reaction SiH3CH3* → CH3* + SiH3* on Ni-terminated δ-Ni2Si(100) (axes b < a < c) precovered with 2.9 CH2CHCH2 per nm², 1.05 nm² cell | r²SCAN+rVV10//rev-vdW-DF2 (remark: the same calculation in rev-vdW-DF2 missed its lab check on clean surfaces' barriers; the layer rearranges into a higher form than its reference, and a lower one may exist; the barrier may be too high, as the path starts above the reactants' lowest state; an earlier saddle may be higher) | activation barrier relative to the adsorbed reactant 1.41 eV | reverse activation energy relative to the separately adsorbed products 1.13 eV
ruthenium aluminide (space group Pm-3m), Ir incorporated on the Ru sublattice | r2SCAN | Bader charge on Ir -2.68 e | Ir magnetic moment 0 μB | nearest Ir–Al separation 2.59 Å | nearest Ir–Ru separation 2.98 Å
the reaction SiHCl3* → SiHCl2* + Cl* on Si-terminated NbSi2(10-12) precovered with 9.1 Cl per nm², 1.53 nm² cell | harmonic transition-state theory on RPBE//rev-vdW-DF2 (remark: the surface itself rearranges; the layer rearranges into a lower form than its reference; an adsorbed state may be short-lived; the layer has a lower arrangement that the search missed; counts from the reactant's rearranged layer; the top may be too high, as its layer is in a higher form than the reactant's; the search may have missed a lower arrangement of the layer; may include a further rebuilding of the surface; the reactant is unbound in this method, so this means little) | log10 of the forward rate constant in s⁻¹ at 200 °C -24.2 | log10 of the forward rate constant in s⁻¹ at 300 °C -18.0 | log10 of the forward rate constant in s⁻¹ at 400 °C -13.6
hydrogenated a-SiC containing 42 atom % H (Si40C44H60 supercell), reaction Si-C + HCl → Si-Cl + H-C of one molecule with one Si-C bond, at one 1.88 Å bond picked as typical, with the attacked Si bonded to 4 C, and the leaving C to 2 H and 2 Si at angles of 107°, 108° and 111° to the bond | r²SCAN on r²SCAN+rVV10 geometries (remark: the same calculation in r2SCAN+rVV10 missed its lab check on reaction energies; the glass is a bond-switching model) | reaction energy ΔE referenced to the isolated molecule and the bare glass, negative if favorable 1.37 eV